Computed values

Cu3PSe2S2 (Pmn21, #31) by r²SCAN => c_V(298 K) 0.411 kJ/(kg K)
iron dititanate (Cmcm, #63) by r²SCAN+U => c_V(298 K) 0.649 kJ/(kg K)
Pb2O(SeO4) (C2/m, #12) by r²SCAN => c_V(298 K) 0.278 kJ/(kg K)
Dy2O2(CN2) (P-3m1, #164) by r²SCAN => c_V(298 K) 0.319 kJ/(kg K)
Ba3ZnTiWO9 (P63mc, #186) by r²SCAN => c_V(298 K) 0.354 kJ/(kg K)
Cs2YbCl4 (I4/mmm, #139) by r²SCAN+rVV10 => c_V(298 K) 0.292 kJ/(kg K)
calcium ferrite-type CaAl2O4 by r²SCAN => c_V(298 K) 0.762 kJ/(kg K)
RbTcF8 (P4/nmm, #129) by r²SCAN => c_V(298 K) 0.591 kJ/(kg K)
bismuth iron chromium oxide (R3, #146) by r²SCAN+U => c_V(298 K) 0.325 kJ/(kg K)
BaSrMgSbP (Cmc21, #36) by r²SCAN+rVV10 => c_V(298 K) 0.295 kJ/(kg K)
AgZn2AlSe4 (I-42m) by r²SCAN => c_V(298 K) 0.322 kJ/(kg K)
KPrF4 (Pnma, #62) by r²SCAN => c_V(298 K) 0.523 kJ/(kg K)
Cd2SnSiP4 (I-4, #82) by r²SCAN => c_V(298 K) 0.354 kJ/(kg K)